1. InRhCl$_{6}$ (C2): r2SCAN + spin-orbit coupling valence spin splitting 5 meV, conduction spin splitting 1 meV